Simulation summary

r2SCAN run on O vacancy with 2 N in place of 2 O beside it near the interface of orthorhombic HfO2(100) on amorphous SiO2, within orthorhombic-phase HfO2 at a distance of 0.3 Å from interface 1 (remark: one site in one model; a metastable level in HSE06; includes a wider rearrangement of the stack; the same calculation in HSE06 missed its lab check) finished: transition level above valence band of orthorhombic HfO2 (+3/+2) = 1.12 eV